Computed values

compound; system; functional; remark; harmonic frequency ω [cm-1]
OH-terminated amorphous SiO2 (4.1 OH nm⁻²); gain peak (mostly the antisymmetric C-H stretch of CH3 bonded to O) in the infrared difference spectrum (after less before, reacting groups only, field normal to the surface, 20 cm-1 line width) of the step O-H* + SiMe3(OMe) → O-SiMe2(OMe)* + CH4, 1.5 nm² cell; r²SCAN+rVV10; "such values missed their lab check in r2SCAN+rVV10; one small patch, and a learned potential made the glass; the product may have lower forms"; 3094